First-principles data

crystal  space group  case  functional  result
YMn3Al3GaO12  R-3  spins parallel  PBEsol  net moment 0.60 μB per atom
AgBC₄PN₃  No. 160  uniaxially strained by +2.4% along [11-20]  HSE06  calculated band gap 5.06 eV
Y₄CGa₂  No. 139  -  HSE06  elastic constant C44 17.26 GPa; Poisson's ratio (Hill average) 0.294; longitudinal speed of sound in a polycrystal 4.723 km/s; transverse speed of sound in a polycrystal 2.552 km/s; elastic Debye temperature 293.6 K
Cd₅Zn₃S₇Te  No. 8  -  PBEsol  hole mass (harmonic mean over directions) 0.347 m_e
RaVF6  R-3m  -  LMBJ  largest spin moment on one atom 0.859 μB
TiFeB₂  No. 14  -  PBEsol  net moment 0.29 μB per atom
Ga₂B₂As₃Sb  No. 156  (10-10) biaxial strain, ε = +1%  PBEsol  calculated band gap 0.00 eV
Li2BaSnO4  I-42m  -  PBEsol  static permittivity 10.7